Simulation summary

hydroxylated (101) surface of α-cristobalite SiO₂, 4.9 OH nm⁻², all single silanols, reaction O-Co(C5H5)* + N2H4 → O-Co(NHNH2)* + CpH (co-reactant's ligand exchange; following O-H* + CoCp2 → O-Co(C5H5)* + CpH; the grafted Co is bonded to one O and one OH of the surface), 1.63 nm² cell by transition-state theory on r2SCAN+rVV10 (remark: this method missed its lab check on barriers; a lower path may exist; a spin crossing wasn't calculated; the products lie above the transition state; the reference surface isn't in its lowest form) → log₁₀ of the first-order rate constant for reaction from the adsorbed state, in s⁻¹, at 100 °C -6.0, log₁₀ of the first-order rate constant for reaction from the adsorbed state, in s⁻¹, at 200 °C -2.0, log₁₀ of the first-order rate constant for reaction from the adsorbed state, in s⁻¹, at 300 °C 0.6, log₁₀ of the first-order rate constant for reaction from the adsorbed state, in s⁻¹, at 400 °C 2.4
otherwise clean Ge(001)-2×1, reaction Cl* + H* → HCl(g) (recombinative desorption) at facing atoms of two dimer rows (Ge-Cl and Ge-H), 2.56 nm² cell by transition-state theory on r2SCAN+rVV10 (remark: this method missed its lab check on barriers; the products lie above the transition state) → log₁₀ of the first-order rate constant for barrier crossing at 300 °C, in s⁻¹ 1.8, log₁₀ of the first-order rate constant for barrier crossing at 400 °C, in s⁻¹ 3.6, log₁₀ of the first-order rate constant for barrier crossing at 500 °C, in s⁻¹ 4.8
dimer-reconstructed Si(100)-(2×1) surface with each dimer atom capped by one Cl, etch step (*Si)SiCl3 + Br(g) → *Si• + SiBrCl3(g) (Br• breaking the last Si-Si back bond; once the site has reacted with 2 Cl2), 1.18 nm² cell by transition-state theory on HSE06-D3(BJ)//r2SCAN+rVV10 with a ωB97M-V cluster correction (remark: r2SCAN+rVV10 missed its lab check on barriers; a lower path may exist; includes the strain of a crowded layer; semilocal DFT tends to lower or remove radicals' barriers) → log10 of the first-order rate constant in s⁻¹ for reaction of the adsorbed reactant at 25 °C -1.1, log10 of the first-order rate constant in s⁻¹ for reaction of the adsorbed reactant at 250 °C 4.8